With r²SCAN+rVV10, we obtain for the reaction O-Zr(NMe2)2(OH)* + H2O → O-Zr(NMe2)(OH)2* + HNMe2 (co-reactant's ligand exchange; following O-H* + Zr(NMe2)4 → O-Zr(NMe2)3* + HNMe2 and then O-Zr(NMe2)3* + H2O → O-Zr(NMe2)2(OH)* + HNMe2; the grafted Zr is bonded to one O and one OH of the surface) on α-cristobalite SiO2(101) surface with 4.9 single silanol groups/nm² (A_cell = 1.63 nm²) a final-state Zr–O bond length (new bond) of 2.00 angstrom.